SiH2Cl2* → SiHCl2* + H* step on ruthenium/silicon-terminated CsCl-type RuSi(110) by rev-vdW-DF2 (remark: it probably has a faster way to split) => Si-H distance in the transition state (breaking bond) 3.25 Å, magnitude of the transition state's imaginary frequency (rigid slab) 473 cm-1, net Bader charge on the adsorbate in the transition state -0.13 e, zero-point correction to the forward barrier -0.06 eV
CoSi2 (cobalt silicide) [Fm-3m], C1 (fluorite) structure, equal triaxial tension by r2SCAN => distance between the Co-Si neighbours that the load stretches most (at 10% mean linear strain) 2.531 Å, distance between the Co-Si neighbours that the load stretches most (at 12% mean linear strain) 2.577 Å, distance between the Co-Si neighbours that the load stretches most (at 14% mean linear strain) 2.623 Å, distance between the Co-Si neighbours that the load stretches most (at 16% mean linear strain) 2.669 Å, distance between the Co-Si neighbours that the load stretches most (at 18% mean linear strain) 2.715 Å
hydroxylated monoclinic ZrO2(-111), with 4.5 bridging OH per nm², reaction O-H* + SiCl4 → O-SiCl3* + HCl (first ligand exchange), 1.33 nm² cell by RPBE//r2SCAN+rVV10 (remark: r2SCAN+rVV10 missed its lab check on barriers; the products lie above the transition state; the saddle covers only part of the step) => activation barrier (from the adsorbed state) 0.11 eV, transition-state energy (relative to the separated reactants) 0.13 eV, overall barrier (largest rise from any state to a later one, desorption included) 0.13 eV
PdCl2 (bulk) [Pnnm], etch reaction PdCl2(s) + Hacac(g) → PdCl(acac)(g) + HCl(g) by r2SCAN+rVV10 => overall reaction energy per atom removed 2.40 eV
the asymmetric 103° grain boundary (1 3 -3)/(2 0 -3) in C54 TiSi2, with a the shortest axis and c the longest by PBEsol + Landauer transport (remark: the same calculation in r2SCAN missed its lab check on pure metals' clean boundaries; a form of nearly equal energy has another resistance) => specific resistance 1.44 fΩ m², mean electron reflection probability 47.2 %, Landauer conductance per area 0.3278 ×10¹⁵ S/m²
bixbyite In2O3 [Ia-3], Ca on In's site, charge 0, spin 1/2, on the In site with 6 O at a mean 2.18 Å, about C1 symmetry, nucleus: In with 5 O at 2.08 to 2.21 Å, 2.53 Å from the atom with the most spin by r2SCAN on HSE06 geometries (remark: a lower, rearranged state exists) => quadrupole coupling eQVzz/h of ¹¹⁵In 102 MHz, net spin on the atom (in its Voronoi cell) -0.007 electrons
Ar + Cs system (two neutral atoms in free space), lowest state found, E(AB) − E(A) − E(B) by scalar-relativistic PBE0 (remark: not checked against measurements) => interaction energy (1.2 Å apart) 95.24 eV, interaction energy (1.3 Å apart) 68.01 eV, interaction energy (1.4 Å apart) 49.52 eV, interaction energy (1.5 Å apart) 36.19 eV, interaction energy (1.6 Å apart) 26.66 eV, interaction energy (1.8 Å apart) 14.56 eV
hexagonal La2O3 [P-3m1], interstitial hydrogen atom complexed with an interstitial hydrogen atom, charge +2, at a 4-fold site of O, C1 but nearly Cs symmetry, local vibrational mode: the 5th highest of 6, shared by the defect's H and H by r2SCAN => share of the mode's kinetic energy (on one of the defect's two H) 0.80, share of the mode's kinetic energy (on the other of the defect's two H) 0.17, angle of the motion from the c axis (for one of the defect's two H) 28 degrees
clean (0001) surface of ruthenium, surface Ru atom (bonded to H and 9 Ru, and to Si of the adsorbate; 0.1 Å above the adsorbate-free surface's top heavy atom) beside reacted SiH2 (split into SiH (on Ru) and H (on Ru)), adsorbate coverage of 0.99 per nm² by r2SCAN on r2SCAN+rVV10 geometries (remark: other products may be lower) => Bader charge of Ru (ground state) -0.17 e, Bader charge of Ru (with the core hole, counting its charge) -0.45 e
Si dangling bond backed by two Si and one Ge near the interface of the HfO2/SiO2 stack on Si0.5Ge0.5(001) strained to Si, 0.6 Å into the Si0.5Ge0.5 from interface 4, the lower (001) face of Si0.5Ge0.5 against SiO2, total charge 0, reaction: Si• + H2 → Si-H + H by r2SCAN+rVV10 (remark: one path at one site in one model; the released atom ends up bonded, not free; the same calculation in HSE06 missed its lab check) => energy of the initial state relative to the neutral dangling bond alone and H2 in the gas 0.18 eV, energy of the transition state relative to the neutral dangling bond alone and H2 in the gas 1.17 eV, reaction energy from separated reactants to separated products 1.31 eV
AbbA BaC structure of the antiparallel (AP) bilayer with SnS2 above GaS, stacking sequence read from the bottom up, capital letters denote anions, lattice-matched by strain by r2SCAN+rVV10 (remark: not checked against measurements) => valence band maximum relative to the vacuum above (at 0.24 of the way from Γ to K) -6.373 eV, share of the valence band maximum on layer 1 from the bottom 93 %, share of the valence band maximum on layer 2 from the bottom 7 %, conduction band minimum relative to the vacuum above (at M) -5.128 eV, share of the conduction band minimum on layer 1 from the bottom 2 %, share of the conduction band minimum on layer 2 from the bottom 98 %
C at the Mo/TiN coincidence phase boundary, (110) plane of Mo against the N-terminated (111) plane of TiN, most stable solute position, Γ = 1/0.98 atoms/nm², 14:13 interface supercell, twisted by 0.8°, TiN lattice strained 0.2% and -2.7% by r2SCAN (remark: an idealized interface, with no sites tried inside the TiN) => shortest C-Mo distance from the solute 2.04 Å, Bader charge of the C solute -1.57 e, Voronoi volume of the C solute 9.3 Å³